formula  space group  theory  result
tetragonal Ti$_{2}$NiIr$_{2}$AgAl$_{2}$  P$\bar{4}$m2  r²SCAN  single-crystal elastic constant C11 309 GPa; single-crystal elastic constant C12 99.9 GPa; single-crystal elastic constant C13 177 GPa; single-crystal elastic constant C33 233 GPa; single-crystal elastic constant C44 112 GPa; single-crystal elastic constant C66 35.3 GPa
monoclinic CaV$_{5}$O$_{7}$  P2$_{1}$/m  r2SCAN+U  single-crystal elastic constant C44 79.9 GPa; single-crystal elastic constant C55 116 GPa; single-crystal elastic constant C66 74.8 GPa; single-crystal elastic constant C15 -4.2 GPa; single-crystal elastic constant C25 0.3 GPa; single-crystal elastic constant C35 -4.0 GPa
cubic Nb$_{3}$Cu$_{2}$N  P4$_{1}$32  r²SCAN  single-crystal elastic constant C11 336 GPa; single-crystal elastic constant C12 155 GPa; single-crystal elastic constant C44 115 GPa
monoclinic Zn$_{2}$Ge$_{2}$AsP$_{3}$  C2  r²SCAN  single-crystal elastic constant C44 65.9 GPa; single-crystal elastic constant C55 47.0 GPa; single-crystal elastic constant C66 67.3 GPa; single-crystal elastic constant C15 -15.4 GPa; single-crystal elastic constant C25 0.9 GPa; single-crystal elastic constant C35 14.8 GPa
tetragonal Ga$_{2}$Se$_{5}$  I4/m  r2SCAN+rVV10  single-crystal elastic constant C16 -3.3 GPa
C15 Laves phase CeRh$_{2}$  -  r²SCAN  single-crystal elastic constant C11 187 GPa; single-crystal elastic constant C12 125 GPa; single-crystal elastic constant C44 70.1 GPa
MnAsSe  Pmn21  r²SCAN  single-crystal elastic constant C11 87.0 GPa; single-crystal elastic constant C12 34.5 GPa; single-crystal elastic constant C13 35.6 GPa; single-crystal elastic constant C22 121 GPa; single-crystal elastic constant C23 49.4 GPa; single-crystal elastic constant C33 108 GPa
monoclinic Ba$_{2}$Co$_{2}$ClF$_{7}$  P2$_{1}$/m  r2SCAN+U  single-crystal elastic constant C44 36.1 GPa; single-crystal elastic constant C55 24.8 GPa; single-crystal elastic constant C66 23.6 GPa; single-crystal elastic constant C15 5.9 GPa; single-crystal elastic constant C25 -0.5 GPa; single-crystal elastic constant C35 -11.3 GPa
Y2FeRu3  R-3m  r²SCAN  single-crystal elastic constant C11 216 GPa; single-crystal elastic constant C12 152 GPa; single-crystal elastic constant C13 105 GPa; single-crystal elastic constant C33 219 GPa; single-crystal elastic constant C44 36.8 GPa; single-crystal elastic constant C14 5.5 GPa
monoclinic Ca$_{3}$In$_{2}$P$_{4}$  C2/c  r²SCAN  single-crystal elastic constant C44 28.1 GPa; single-crystal elastic constant C55 33.5 GPa; single-crystal elastic constant C66 37.7 GPa; single-crystal elastic constant C15 -2.4 GPa; single-crystal elastic constant C25 -2.6 GPa; single-crystal elastic constant C35 -10.7 GPa
monoclinic Bi$_{3}$SbTe$_{6}$  P2$_{1}$/m  r2SCAN+rVV10  single-crystal elastic constant C46 5.0 GPa
hexagonal Hf$_{4}$C$_{2}$TeS  P$\bar{6}$m2  r²SCAN  single-crystal elastic constant C11 301 GPa; single-crystal elastic constant C12 82.1 GPa; single-crystal elastic constant C13 98.0 GPa; single-crystal elastic constant C33 321 GPa; single-crystal elastic constant C44 128 GPa